DFT results

| Crystal | Space group | Case | Theory | Remark | Result |
|---|---|---|---|---|---|
| hexagonal Hf₂S | P6₃/mmc | external pressure of 12 GPa | DFT (PBE) | doubtful: the average over energy may be far from the value at the Fermi level itself, and can even change the other way | N(E) within ~0.2 eV of E_F 0.399 states/eV per atom |
| hexagonal V₄P₂O | P6̄m2 | - | DFT (PBE) | - | N(E) within ~0.2 eV of E_F 1.163 states/eV per atom |
| orthorhombic Co₂CuGe₂ | Pmma | biaxially strained by +1.6% in the (100) plane | DFT (PBE) | - | N(E) within ~0.2 eV of E_F 0.583 states/eV per atom; spin polarisation near the Fermi level -10.98 %; largest on-site spin moment 0.410 Bohr magnetons; strain energy 6.259 meV/atom; mean in-plane stress σ_∥ (positive = tensile) 4.752 GPa |
| hexagonal Zn₅Pr | P6/mmm | - | DFT (PBEsol) | doubtful | N(E) within ~0.2 eV of E_F 1.758 states/eV per atom |
| tetragonal Ti₂KCP | P4mm | - | DFT (PBE) | doubtful | N(E) within ~0.2 eV of E_F 0.301 states/eV per atom |
| rhombohedral GeSb₂S₂Te₂ | R3̄m | - | rev-vdW-DF2 | doubtful | N(E) within ~0.2 eV of E_F 0.042 states/eV per atom |
| orthorhombic Pt₂GeSi | Pmma | - | DFT (PBEsol) | - | N(E) within ~0.2 eV of E_F 0.183 states/eV per atom |
| hexagonal GeSe | P6₃/mmc | - | DFT-LDA | - | N(E) within ~0.2 eV of E_F 0.167 states/eV per atom; ⟨v_F⟩ 7.181 10⁵ m/s; total-energy difference E − E_Pnma 55.62 meV/atom; shear modulus (VRH average) 33.11 GPa; VRH Young's modulus 84.95 GPa; ν_VRH 0.283 |